Calculated properties

1. gas-phase reaction Ge2H6 → GeH3 + GeH3: a collision-limit estimate on CCSD(T)//PBE0-D3(BJ) (remark: not checked against measurements) log₁₀ of the upper-bound high-pressure-limit rate coefficient in s⁻¹ at 200 °C -14.5, log₁₀ of the upper-bound high-pressure-limit rate coefficient in s⁻¹ at 300 °C -8.9, log₁₀ of the upper-bound high-pressure-limit rate coefficient in s⁻¹ at 400 °C -5.0
2. the gas-phase reaction InF2(OH) → InF(OH) + F: a collision-limit estimate on ωB97M-V//PBE0-D3(BJ) (remark: not checked against measurements) log₁₀ of the upper-bound high-pressure-limit rate coefficient in s⁻¹ at 200 °C -31.2, log₁₀ of the upper-bound high-pressure-limit rate coefficient in s⁻¹ at 300 °C -22.8, log₁₀ of the upper-bound high-pressure-limit rate coefficient in s⁻¹ at 400 °C -16.9
3. the gas-phase reaction RuCl3 → RuCl2 + Cl: a collision-limit estimate on CCSD(T)//PBE0-D3(BJ) (remark: not checked against measurements; spin-orbit coupling is treated only roughly; the program warned about an electronic state) log₁₀ of the upper-bound high-pressure-limit rate coefficient in s⁻¹ at 200 °C -7.9, log₁₀ of the upper-bound high-pressure-limit rate coefficient in s⁻¹ at 300 °C -3.8, log₁₀ of the upper-bound high-pressure-limit rate coefficient in s⁻¹ at 400 °C -1.0
4. the gas-phase reaction WOF4(PMe3) → WOF4 + PMe3: a collision-limit estimate on r²SCAN-D4//PBE0-D3(BJ) (remark: not checked against measurements) log₁₀ of the upper-bound high-pressure-limit rate coefficient in s⁻¹ at 200 °C 7.1, log₁₀ of the upper-bound high-pressure-limit rate coefficient in s⁻¹ at 300 °C 8.9, log₁₀ of the upper-bound high-pressure-limit rate coefficient in s⁻¹ at 400 °C 10.1
5. gas-phase reaction [GaCl2(OtBu)]2 → 2 GaCl2(OtBu): a collision-limit estimate on r²SCAN-D4//PBE0-D3(BJ) (remark: not checked against measurements) log₁₀ of the upper-bound high-pressure-limit rate coefficient in s⁻¹ at 200 °C -5.7, log₁₀ of the upper-bound high-pressure-limit rate coefficient in s⁻¹ at 300 °C -1.0, log₁₀ of the upper-bound high-pressure-limit rate coefficient in s⁻¹ at 400 °C 2.2
6. gas-phase reaction SiF3(NEtMe) → SiF3 + NEtMe: a collision-limit estimate on ωB97M(2)//PBE0-D3(BJ) (remark: not checked against measurements) log₁₀ of the upper-bound high-pressure-limit rate coefficient in s⁻¹ at 200 °C -29.4, log₁₀ of the upper-bound high-pressure-limit rate coefficient in s⁻¹ at 300 °C -20.8, log₁₀ of the upper-bound high-pressure-limit rate coefficient in s⁻¹ at 400 °C -14.9
7. the gas-phase reaction TiCl2(NH2)2 → TiCl2(NH2) + NH2: a collision-limit estimate on ωB97M(2)//PBE0-D3(BJ) (remark: not checked against measurements) log₁₀ of the upper-bound high-pressure-limit rate coefficient in s⁻¹ at 200 °C -19.4, log₁₀ of the upper-bound high-pressure-limit rate coefficient in s⁻¹ at 300 °C -12.9, log₁₀ of the upper-bound high-pressure-limit rate coefficient in s⁻¹ at 400 °C -8.4
8. gas-phase reaction Mo(CF3)F5 → MoF5 + CF3: a collision-limit estimate on CCSD(T)//PBE0-D3(BJ) (remark: not checked against measurements) log₁₀ of the upper-bound high-pressure-limit rate coefficient in s⁻¹ at 200 °C 10.3, log₁₀ of the upper-bound high-pressure-limit rate coefficient in s⁻¹ at 300 °C 12.0, log₁₀ of the upper-bound high-pressure-limit rate coefficient in s⁻¹ at 400 °C 13.1
9. gas-phase reaction SeBr → Se + Br: a collision-limit estimate on ωB97M-V//PBE0-D3(BJ) (remark: not checked against measurements) log₁₀ of the upper-bound high-pressure-limit rate coefficient in s⁻¹ at 200 °C -9.0, log₁₀ of the upper-bound high-pressure-limit rate coefficient in s⁻¹ at 300 °C -4.8, log₁₀ of the upper-bound high-pressure-limit rate coefficient in s⁻¹ at 400 °C -1.9
10. gas-phase reaction GaMe2(SiCl3) → GaMe2 + SiCl3: a collision-limit estimate on ωB97M-V//PBE0-D3(BJ) (remark: not checked against measurements) log₁₀ of the upper-bound high-pressure-limit rate coefficient in s⁻¹ at 200 °C -15.4, log₁₀ of the upper-bound high-pressure-limit rate coefficient in s⁻¹ at 300 °C -9.5, log₁₀ of the upper-bound high-pressure-limit rate coefficient in s⁻¹ at 400 °C -5.4
11. gas-phase reaction SiH2(NEt2)2 → SiH2(NEt2) + NEt2: a collision-limit estimate on CCSD(T)//PBE0-D3(BJ) (remark: not checked against measurements) log₁₀ of the upper-bound high-pressure-limit rate coefficient in s⁻¹ at 200 °C -22.2, log₁₀ of the upper-bound high-pressure-limit rate coefficient in s⁻¹ at 300 °C -14.7, log₁₀ of the upper-bound high-pressure-limit rate coefficient in s⁻¹ at 400 °C -9.4
12. the gas-phase reaction W(NtBu)2H2 → W(NtBu)2H + H: a collision-limit estimate on CCSD(T)//PBE0-D3(BJ) (remark: not checked against measurements) log₁₀ of the upper-bound high-pressure-limit rate coefficient in s⁻¹ at 200 °C -20.4, log₁₀ of the upper-bound high-pressure-limit rate coefficient in s⁻¹ at 300 °C -13.9, log₁₀ of the upper-bound high-pressure-limit rate coefficient in s⁻¹ at 400 °C -9.3